[B1WC] In₅Ga₃Se₇S in P1, Seᵢ×, 32-atom simulation cell: theoretical largest spacing between adjacent energy levels near the Fermi level = 1.318 eV, theoretical energy separation between the highest filled and lowest empty states = 1.318 eV
[DFT-PBEsol] double perovskite La₂CoPtO₆: atomic volume = 12.3 A^3/atom
[r2SCAN+D3(BJ)] Ba2AuO2Cl in R-3m: atomic volume = 25.6 A^3/atom
[hybrid DFT (HSE06)] SrPb₂O₂Cl₂ in C2/m, Liᵢ×, 28-atom supercell, elemental reference states (remark: doubtful: it includes the strain energy of another functional's geometry): E_form = -0.02 eV
[DFT-PBEsol] Ni₁₀InSn₅ in Immm: polycrystalline transverse sound velocity = 2.120 km s⁻¹, θ_D^el = 296.3 K
[DFT-PBEsol] InGaSSe in Pmn21, (110) surface, 11.8 Å film (remark: doubtful: the cells may differ in a second way, such as a distortion that only some of them made, so their differences needn't come from the stated change): theoretical energy gap = 1.52 eV
[SG4] (100) Ba₂TaAs₃ surface in Cmcm, 19.2-Å-thick slab (remark: doubtful: it includes the strain energy of another functional's geometry): E_surf = 0.57 J/m²
[DFT (r2SCAN)] MgCd₃S₃Te in Cm, As_Te (next to 3 Cd and 1 Mg), sublattice concentration 1/4: unit-cell parameter a = 27.91 Å, length of lattice vector b = 4.155 Å, unit-cell edge length c = 7.353 Å, mean dopant–neighbour distance over the 4 closest atoms = 2.586 Å, atomic volume change ΔΩ/Ω_0 = -1.671 %
[DFT (r2SCAN)] (110) Hf₃RuCu₂ surface in P4/mmm, 9.1-Å-thick slab: E_surf = 1.87 J/m²
[DFT (r2SCAN)] (101̄0) ordered HfAs₀.₅P₀.₅ surface in R3̄m, 6.4-Å-thick slab (remark: doubtful: it includes the strain energy of another functional's geometry): E_surf = 1.54 J/m²
[SG4] (110) Sc₂NiIn₂Sn₄ surface in Cmmm, 12.4-Å-thick slab: vacuum work function = 3.92 eV
[DFT (r2SCAN)] Ga₃Al₄PAs₆ in Cm: unit-cell parameter a = 13.23 Å, length of lattice vector b = 3.991 Å, unit-cell edge length c = 11.97 Å
[DFT-PBEsol] CdZn₃S₃Te in Imm2: conduction-band effective mass = 0.13 m0
[hybrid DFT (HSE06)] (100) CoNi₄ surface in I4/m, 8.2-Å-thick slab (remark: doubtful): vacuum work function = 4.17 eV
[DFT (r2SCAN)] PtPdCu₆ in P4/mmm: DOS within ~0.4 eV of E_F = 0.388 states/eV per atom
[DFT (r2SCAN)] Mg₃Zn₈Sn in P3m1, V_Zn× (site 3 of 4), 36-atom supercell, elemental reference states (remark: doubtful): E_form = 0.61 eV